DFT results

| Compound | Case | Method | Length of the new As-H bond in the product [Å] |
|---|---|---|---|
| GaAs(100)-(2×2), ending in As dimers with one H each | etch step *AsH + HCl(g) → Cl (on 2 Ga) + *AsH-H (HCl splitting its H-Cl bond), surface unit cell of 1.28 nm² | r2SCAN+rVV10 | 1.52 |